{"compound": "gas-phase silyl group transfer between HfI4 and Si2Cl6 producing Hf(SiCl3)I3 and SiCl3I", "method": "ωB97X-D3(BJ)", "remark": "an atom bridges the metal and another atom in the product", "Hf-Si distance (new bond in the first product) [Å]": 2.63, "Hf-Si Mayer bond order (new bond in the first product)": 0.79, "Hirshfeld charge on the Hf in the first product [e]": 0.35}
{"compound": "reactant complex of the gas-phase reaction Hf(CH3O)3Cp + cyclo[NHSiH2NHSiH2] → Hf(NHSiH2NHSiH2OCH3)(CH3O)2Cp", "system": "singlet; second reactant: a molecular model of a silazane ring of two Si; surface modeled: silicon nitride", "method": "ωB97X-D3(BJ)", "Hf-Si distance (additional bond between the two reactants) [Å]": 3.11, "Hf-Si Mayer bond order (additional bond between the two reactants)": 0.17, "Hf-H distance (additional bond between the two reactants) [Å]": 2.14, "Hf-H Mayer bond order (additional bond between the two reactants)": 0.23, "total Hirshfeld charge on the first reactant's atoms [e]": 0.18}